tetragonal barium titanate (100) on sulvanite-type copper tantalum telluride (110), coincidence cell 2 | r2SCAN+rVV10 | ideal work of separation (W_sep): 0.555 J/m² | minimum distance across the interface d_min: 1.92 angstrom | interfacial dipole: -0.339 eV
monoclinic hafnium tritelluride (001) on rhombohedral cadmium cyanamide (01-12) | r2SCAN+rVV10 (remark: this method failed a lab check: work of separation) | ideal work of separation (W_sep): 0.367 J/m²